DFT results

Crystal; Space group; Case; Functional; Remark; Highest Γ-point phonon frequency [cm-1]
MgHg3S4; Amm2; -; PET-MAD-S 1.6 (machine-learned potential); without LO-TO splitting; 331
Ba3Mg2Hf3As10; Amm2; -; PET-OMat-S (machine-learned potential); without LO-TO splitting; 284
TaWMoS6; -; sheet, in-plane strain: +1.2%, biaxial; PET-OMAD-S (machine-learned potential); without LO-TO splitting; 428
Sn2ZrTiO6; R3m; -; SevenNet-l3i5 (machine-learned potential); without LO-TO splitting; 745
SrHfC4; C2/m; -; GGA-PBEsol; without LO-TO splitting; 1596
Hf3SnO8; P-43m; -; GGA-PBEsol; without LO-TO splitting; 713
TlBiW2O6; Pmm2; -; PET-OMat-S (machine-learned potential); without LO-TO splitting; 621
HgZnSe2; P3m1; -; SevenNet-l3i5 (machine-learned potential); without LO-TO splitting; 200